{"compound": "Zr→Al substitution (Zr in place of Al) at the Σ3 (111)[11̄0] symmetric tilt GB in CsCl-structure RhAl", "system": "replacing Al at the most open boundary site, coverage of one solute atom per 0.61 nm²", "method": "DFT (r2SCAN)", "remark": "not checked against measurements", "energy change on moving the solute from a substitutional site in bulk RhAl to the segregation site [eV]": 0.13}